{"compound": "CdZnSSe", "space_group": "Pmm2", "system": "+2.25% biaxial strain in the (100) plane, other dimensions held", "method": "r2SCAN meta-GGA", "remark": "without LO-TO splitting", "highest phonon wavenumber at q = 0 (without LO–TO splitting) [cm^-1]": 253}
{"compound": "ordered InGa0.5Al0.5S3", "space_group": "P-6m2, no. 187", "system": "at 1.5 GPa", "method": "LAK", "remark": "doubtful", "directionally averaged hole effective mass (harmonic mean) [m_e]": 1.153}